DFT results

formula  symmetry  theory  cell parameter a [Å]  unit cell dimension b [Å]  c-axis length [Å]
VPd6Cu5  C2/m  r2SCAN meta-GGA  3.942  11.82  6.875
monoclinic AuAsO3  C2/m, monoclinic  r2SCAN meta-GGA  4.978  8.405  6.331